Mn1 Rh3 Sb4 (C2/m, No. 12) / r2SCAN+rVV10 / magnetic moment 0.00 μB per atom
Cr3 In2 Mn3 (P4mm, No. 99) / r²SCAN (remark: the magnetic order is undecided) / magnetic moment 0.06 μB per atom
Cr1 Mg1 Mn5 O24 P6 (P1, No. 1) / r2SCAN+U / magnetic moment 0.03 μB per atom
aeschynite-type DyCrWO₆ / r2SCAN+U (remark: 4f moments left out) / magnetic moment 0.00 μB per atom